ZnSn2O3, sheet / HSE06 / EA: 2.5 eV
GaTe, nanosheet, +6% in-plane uniaxial strain perpendicular to the shortest lattice vector, other dimensions fixed / WC / EA: 4.3 eV
AlSe, sheet, +1.5% uniaxial strain along a shortest lattice vector / LDA / EA: 3.6 eV
GeSb2SeTe3, nanosheet, in-plane εxx = εyy = +1.2% / r²SCAN (remark: doubtful) / EA: 4.9 eV
InScSTe2, nanosheet / LDA (remark: doubtful) / EA: 4.9 eV
ScBiSb2Se2Te4, nanosheet, -1.5% uniaxial strain along the shortest lattice vector / PBE (remark: doubtful) / EA: 4.5 eV
BiSbSTe2, sheet, +1% biaxial strain in its plane / PBE / EA: 4.6 eV
MnBr2, nanosheet, at the lattice parameters of FeBr2 / PBEsol / EA: 4.5 eV
Bi2Se3, nanosheet / PBE / EA: 5.1 eV
CdI2, nanosheet, in-plane εxx = εyy = -0.8% / PBE+D3 / EA: 3.8 eV
ordered In0.75Ga0.25Te, nanosheet, in-plane εxx = εyy = +3% / PBE+D3(BJ) / EA: 4.5 eV
TlI, sheet / rev-vdW-DF2 / EA: 2.7 eV
Mo2S3Se, sheet / PBEsol (remark: doubtful) / EA: 3.8 eV
Bi2Se2Te, nanosheet / LDA / EA: 5.0 eV
BiSbSe3, nanosheet, in-plane εxx = εyy = +2.4% / PBE / EA: 5.4 eV
BiSb3Se3Te3, nanosheet / HSE06@PBE (remark: doubtful) / EA: 4.1 eV
ordered Sb2S1.5Te1.5, nanosheet / LAK (remark: doubtful) / EA: 4.9 eV
MnSb2Se2Te2, nanosheet / WC / EA: 4.6 eV
SnSSe, nanosheet, +1.2% uniaxial strain along the shortest lattice vector / r²SCAN (remark: doubtful) / EA: 5.5 eV
ZnO, nanosheet / RPBE / EA: 2.6 eV
PbZnSe2, nanosheet, in-plane εxx = εyy = +4.5% / PBE (remark: doubtful) / EA: 5.7 eV
Mo2SSe3, sheet, +3.2% uniaxial strain along a shortest lattice vector / r²SCAN (remark: doubtful) / EA: 3.9 eV
VSe2, nanosheet, in-plane εxx = εyy = +1% / PBEsol / EA: 5.5 eV
WS2, nanosheet / PBE / EA: 3.9 eV
HgPSeS2, nanosheet / LAK / EA: 4.0 eV
MoSeTe, nanosheet, in-plane εxx = εyy = -1.2% / PBEsol (remark: doubtful) / EA: 4.2 eV
InGaSSe, nanosheet / PBEsol / EA: 4.5 eV
CoCl2, nanosheet / PBE / EA: 6.0 eV
InSbSeTe2, nanosheet, in-plane εxx = εyy = +1.5% / PBE (remark: doubtful) / EA: 5.0 eV
AsTeCl, nanosheet / LDA / EA: 4.5 eV
PtZrSSe3, sheet, -1.5% biaxial strain in its plane / HSE06@PBE (remark: doubtful) / EA: 4.6 eV
HfS2, nanosheet / HSE06 / EA: 4.9 eV